First-principles data

[r2SCAN meta-GGA] zirconium iridium silicide ZrIrSi in No. 189: Zr quadrupolar asymmetry parameter ηQ = 0.21, iridium electric field gradient (Vzz) = -5.32 ×10²¹ V/m², Ir quadrupolar asymmetry parameter ηQ = 0.30
[r²SCAN+rVV10] barium silver iodide Ba4AgI5 in No. 71: Ag quadrupolar asymmetry parameter ηQ = 0.71
[r2SCAN meta-GGA] intermetallic MnNiPdPt in No. 47: Pd quadrupolar asymmetry parameter ηQ = 0.25
[r2SCAN meta-GGA] intermetallic Pd2Pt4Cu in No. 12: Pd quadrupolar asymmetry parameter ηQ = 0.02
[r²SCAN+rVV10] Ag2HgSnSe2S2 in Fmm2: Ag quadrupolar asymmetry parameter ηQ = 0.21, mercury electric field gradient (Vzz) = 8.03 ×10²¹ V/m², Hg quadrupolar asymmetry parameter ηQ = 0.13, size of the Hg NMR quadrupolar coupling CQ = 75.1 MHz, max. NQR freq. (Hg) = 37.7 MHz
[r2SCAN meta-GGA] lutetium platinum silicide LuPtSi in No. 62: Lu quadrupolar asymmetry parameter ηQ = 0.16, platinum electric field gradient (Vzz) = 16.7 ×10²¹ V/m², Pt quadrupolar asymmetry parameter ηQ = 0.07
[r²SCAN+rVV10] scandium indium zirconium selenide Sc3In3ZrSe8 in No. 166: In quadrupolar asymmetry parameter ηQ = 0.11
[r2SCAN meta-GGA] Ti4Ta2Au3C3 in C2/c: Ta quadrupolar asymmetry parameter ηQ = 0.18
[r2SCAN meta-GGA] intermetallic Co2Ni2Pt3 in No. 12: Co quadrupolar asymmetry parameter ηQ = 0.81
[r2SCAN meta-GGA] intermetallic LaYPtZn in No. 38: La quadrupolar asymmetry parameter ηQ = 0.22
[r²SCAN+U] nickel gold indium oxide NiAu2InO6 in No. 15: Ni quadrupolar asymmetry parameter ηQ = 0.20, gold electric field gradient (Vzz) = 8.98 ×10²¹ V/m², Au quadrupolar asymmetry parameter ηQ = 0.90
[r2SCAN meta-GGA] intermetallic Nb2AuAl in No. 123: Nb quadrupolar asymmetry parameter ηQ = 0.59, gold electric field gradient (Vzz) = -23.3 ×10²¹ V/m², Au quadrupolar asymmetry parameter ηQ = 0.00
[r²SCAN+rVV10] strontium silver antimonide SrAgSb in No. 189: Ag quadrupolar asymmetry parameter ηQ = 0.15
[r2SCAN meta-GGA] magnesium iron iridium boride Mg2FeIr5B2 in No. 127: B quadrupolar asymmetry parameter ηQ = 0.18
[r2SCAN meta-GGA] Ti2MnIr2CuGa2 in P-4m2: Mn quadrupolar asymmetry parameter ηQ = 0.69
[r2SCAN meta-GGA] Al2Ir2NiVTi2 in No. 115: Ni quadrupolar asymmetry parameter ηQ = 0.60
[r²SCAN+U+rVV10] lead mercury manganese chloride PbHgMnCl6 in No. 163: Mn quadrupolar asymmetry parameter ηQ = 0.01, size of the Mn NMR quadrupolar coupling CQ = 0.197 MHz, max. NQR freq. (Mn) = 0.059 MHz
[r2SCAN meta-GGA] intermetallic La3Mg3IrAu2 in No. 189: La quadrupolar asymmetry parameter ηQ = 0.54
[r2SCAN meta-GGA] Au2InBi in Pm: Bi quadrupolar asymmetry parameter ηQ = 0.63
[r2SCAN meta-GGA] intermetallic MoIr2Al8 in No. 71: Mo quadrupolar asymmetry parameter ηQ = 0.47, iridium electric field gradient (Vzz) = 15.3 ×10²¹ V/m², Ir quadrupolar asymmetry parameter ηQ = 0.99
[r²SCAN+rVV10] Y8CS3 in No. 166: C quadrupolar asymmetry parameter ηQ = 0.00
[r2SCAN meta-GGA] calcium magnesium gold germanide Ca3MgAu6Ge4 in No. 44: Mg quadrupolar asymmetry parameter ηQ = 0.04
[r2SCAN meta-GGA] intermetallic NiRh4Pt3 in No. 139: Rh quadrupolar asymmetry parameter ηQ = 0.47
[r2SCAN meta-GGA] iridium tantalum silicide Ir2TaSi in No. 63: Si quadrupolar asymmetry parameter ηQ = 0.29